Calculated properties

| Crystal | System | Theory | Remark | Result |
|---|---|---|---|---|
| interstitial O near the interface of Al2O3 on cation-terminated In0.5Ga0.5As(001) | 0.8 Å into the In0.5Ga0.5As from interface 2, the lower cation-terminated (001) face of In0.5Ga0.5As against Al2O3, bonded to 1 As + 1 In at charge 0, bonded to 1 Ga + 2 In at charge -2 | HISS | one site in one model; the same calculation in HSE06 missed its lab check | effective correlation energy U (charge -1) -2.22 eV |
| Al vacancy near the interface of pseudomorphic Al₀.₂₅Ga₀.₇₅N on GaN(0001) | 1.0 Å into Al₀.₂₅Ga₀.₇₅N from interface 2, the N-polarity (0001̄) surface of GaN adjoining Al₀.₂₅Ga₀.₇₅N, 4 N first neighbours | r²SCAN | one site in one model; the defect moves or rebonds away from this site; a broken-symmetry spin state; the same calculation in HSE06 missed its lab check | effective correlation energy U (charge +2) -0.42 eV; effective correlation energy U (charge +1) 0.06 eV |
| an O vacancy near the interface of Al2SiO5 on GaN(0001) | 5.0 Å into the amorphous Al2SiO5 from interface 1, the Ga face, (0001), of GaN against Al2SiO5, at a site bonded to 2 Al + 1 Si | TASK | one site in one model; not converged with the cell's size; a lower structure may be missing; the same calculation in HSE06 missed its lab check | effective correlation energy U (charge +1) -1.39 eV |
| vacant O site near the interface of (001)-oriented monoclinic ZrO₂ on amorphous SiO₂ | z = 6.2 Å into a-SiO₂ (z = 0 at interface 2), bonding neighbors: 2 Si | HSE | one site in one model; includes a wider rearrangement of the stack; not converged with the cell's size; this method missed its lab check | effective correlation energy U (charge +1) -1.00 eV |